Computed values

| crystal | space group | functional | result |
|---|---|---|---|
| monoclinic Ag2P2Te3S3 | Cm, No. 8 | GGA-PBE | average S nearest-neighbor distance 2.100 Å; average Te nearest-neighbor distance 2.452 Å |
| orthorhombic SeS3 | Cmc21, No. 36 | PBE+D3(BJ) | average S nearest-neighbor distance 2.122 Å |